Computed values

| Crystal | Space group | System | Method | Remark | Result | measured |
|---|---|---|---|---|---|---|
| zinc-blende boron antimonide | - | - | PET-MAD-S 1.6 (machine-learned potential) | - | average κL at 300 K 354.8 W/mK; isotopically pure lattice thermal conductivity κ_pure at 300 K, averaged over x, y and z 630.9 W/mK | - |
| B3As2Sb | Imm2 | - | PET-MAD-S 1.6 (machine-learned potential) | - | average κL at 300 K 237.0 W/mK; isotopically pure lattice thermal conductivity κ_pure at 300 K, averaged over x, y and z 283.9 W/mK | - |
| BeCN2 | I-4m2 | - | DFT (PBEsol) | doubtful | average κL at 300 K 57.12 W/mK; 300 K lattice thermal conductivity (LTC) transverse to the c axis 63.02 W/mK; c-axis lattice thermal conductivity at 300 K 45.31 W/mK; isotopically pure lattice thermal conductivity κ_pure at 300 K, averaged over x, y and z 57.25 W/mK | - |
| CaCdF₄ | P4/mmm, tetragonal | superlattice with a 1 + 1 repeat | PET-MAD-S 1.6 (machine-learned potential) | - | average κL at 300 K 4.010 W/mK; 300 K lattice thermal conductivity (LTC) transverse to the c axis 4.063 W/mK; c-axis lattice thermal conductivity at 300 K 3.904 W/mK; isotopically pure lattice thermal conductivity κ_pure at 300 K, averaged over x, y and z 4.022 W/mK | - |
| ZrSiO4 | I41/amd | - | DFT (PBEsol) | - | average κL at 300 K 21.27 W/mK; 300 K lattice thermal conductivity (LTC) transverse to the c axis 20.21 W/mK; c-axis lattice thermal conductivity at 300 K 23.38 W/mK; isotopically pure lattice thermal conductivity κ_pure at 300 K, averaged over x, y and z 21.67 W/mK | thermal conductivity = 5.02 W/(m K) (zircon, ceramic, 298 K), thermal conductivity = 0.0401 W/(cm K), or 4.01 W/(m K) (zircon, single crystal, in the basal plane, 318.7 K, natural crystal with some impurity), thermal conductivity = 4.8 W/(m K) (zircon, along c, 298 K) |
| Mg₃Zn₂O₅ | I4/mmm, tetragonal | +3.6% shear, axes [001] and [100] | DFT (r2SCAN) | - | average κL at 300 K 13.36 W/mK; 300 K lattice thermal conductivity (LTC) transverse to the c axis 14.65 W/mK; isotopically pure lattice thermal conductivity κ_pure at 300 K, averaged over x, y and z 13.65 W/mK | - |
| InAl₂N₃ | Imm2, orthorhombic | (001) in-plane biaxial strain of +1.2% | PET-MAD-S 1.6 (machine-learned potential) | - | average κL at 300 K 73.87 W/mK; isotopically pure lattice thermal conductivity κ_pure at 300 K, averaged over x, y and z 74.21 W/mK | - |
| MgTe | R3m | - | PET-MAD-S 1.6+D3(BJ) (machine-learned potential) | - | average κL at 300 K 10.68 W/mK; 300 K lattice thermal conductivity (LTC) transverse to the c axis 10.76 W/mK; c-axis lattice thermal conductivity at 300 K 10.52 W/mK; isotopically pure lattice thermal conductivity κ_pure at 300 K, averaged over x, y and z 11.07 W/mK | - |